First-principles data

C4Zr3 (Immm) (same cell size and shape as Zr3B4) was studied in PBEsol, where its density of states within about 0.2 eV of the Fermi energy equals 0.352 states/eV per atom.

Within HLE17, Ca2WInO6 (Fm-3m) (remark: doubtful: the average over energy may be far from the value at the Fermi level itself, and can even change the other way) is found to have a density of states within about 0.2 eV of the Fermi energy of 0.801 states/eV per atom.